Computed values

formula	space group	functional	remark	reciprocal of the direction-averaged inverse hole effective mass [m0]
CdPtF6	R-3m	PBEsol	doubtful	5.162